{"formula": "MgHfZrIn", "sg": "Pmmm", "case": "2/2 superlattice", "xc": "r2SCAN", "mean bond length at the Hf site for 12-fold coordination [angstrom]": 3.115}